Simulation summary

Task: estimate the r²SCAN result for LiSm2OsO6 [P21/c] (at 600 K).
Answer: frequency below which phonons contribute 50% of κ_L in 100 nm grains 57 cm^-1 and frequency below which phonons contribute 90% of κ_L in 100 nm grains 227 cm^-1

Q: What does r²SCAN+rVV10 give for alpha-gallium germanium telluride?
A: The frequency of the highest phonon mode is 297 cm^-1, the average phonon frequency is 154 cm^-1, the Debye temperature θ_D from the average phonon frequency is 295 K, the largest gap in the vibrational density of states (VDOS) is 24 cm^-1, the zero-point energy is 28.6 meV per atom and the c_V(298 K) is 0.262 J/(g K).

Task: estimate the r²SCAN + SOC result for mobile holes (h⁺) in chalcopyrite Ga0.5Al0.5N.
Answer: Seebeck coefficient at 300 K and a carrier concentration of 1e+18 cm⁻³ 674 uV/K, Seebeck coefficient at 300 K and a carrier concentration of 1e+19 cm⁻³ 477 uV/K, Seebeck coefficient at 300 K and a carrier concentration of 1e+20 cm⁻³ 284 uV/K and Seebeck coefficient at 300 K and a carrier concentration of 1e+21 cm⁻³ 116 uV/K

Task: estimate the r²SCAN + SOC result for electron transport in beta-mercuric chromate.
Answer: Seebeck coefficient at 300 K and a carrier concentration of 1e+18 cm⁻³ -601 uV/K, Seebeck coefficient at 300 K and a carrier concentration of 1e+19 cm⁻³ -403 uV/K, Seebeck coefficient at 300 K and a carrier concentration of 1e+20 cm⁻³ -210 uV/K and Seebeck coefficient at 300 K and a carrier concentration of 1e+21 cm⁻³ -62 uV/K

Q: What does r²SCAN give for calcite-type gallium borate?
A: The slope of the CB edge energy vs. temperature at T = 300 K in a fixed cell is -0.33 meV/K, the fixed-lattice zero-point renormalisation of the conduction band edge is -237 meV and the fixed-lattice ΔE_CBM(300 K) is -284 meV.

Q: What does r²SCAN+rVV10 give for SrYAgTe2Se [Cmcm] (evaluated at temperature T = 300 K)?
A: The phonon thermal conductivity (κ_ph) is 1.5 W/(m·K), the phonon thermal conductivity of the isotopically pure crystal is 1.5 W/(m·K), the lattice thermal conductivity including grain-boundary scattering (100 nm grains) is 1.1 W/(m·K), the lattice thermal diffusivity (D_lat) is 1.1 mm²/s, the ρc_v is 1.42 MJ/(m³ K) and the heat-capacity-weighted anharmonic linewidth (% of frequency) is 2.4.

Q: What does HSE06 + SOC give for SrBiO3 [C2/m]?
A: The S_undoped(600 K) with DOS scattering is -786 uV/K and the S_undoped(900 K) with DOS scattering is -521 uV/K.

Task: estimate the r²SCAN+U result for nickel chromate (NiCrO4) [Cmcm].
Answer: mean Ni on-site force constant 183 N/m, mean Cr on-site force constant 961 N/m and mean O on-site force constant 274 N/m